ωB97X-D3(BJ) gives RuCl2(CO)2 + CH3CH2I → Ru(C2H5)Cl2I(CO)2 (gas phase, oxidative addition) a ΔS‡ (298 K, 1 bar, singlet path, vs. separated reactants) of -193.5 J/(mol K) and a vibrational zero-point component of Δ‡H on the singlet PES referenced to the separated reactants of 2.1 kJ mol⁻¹. DD-r2SCAN gives Al on Zr's site next to Y on Zr's site in HfZrO4 (space group Pc) (an ordered alloy, in its lowest form at each charge) (remark: the pair may not be bound; not checked against measurements) a ΔV_rel (q = -2, EF = EV) of 4.3 Å3, a relaxation volume ΔV_rel of the -2 charge state, Fermi energy at the conduction band edge of 0.0 Å3, a formation energy shift per percent of tensile biaxial (001) strain, q = -2, at EF = EV of -73 meV/% and a ∂E_form/∂ε for [100] uniaxial loading with free lateral relaxation, tensile strain positive, charge -2, Fermi energy at the VBM of -6 meV/%.